Calculated properties

| compound | space group | system | functional | calculated E_gap [eV] |
|---|---|---|---|---|
| LaYCu2Si2 (11-20) surface | P-3m1, no. 164 | 4.1 Å film | DFT (r2SCAN) | 0.0 |
| Cs2Pd3S4 (110) surface | Fmmm, no. 69 | 5.4 Å film | hybrid DFT (HSE06) | 0.9 |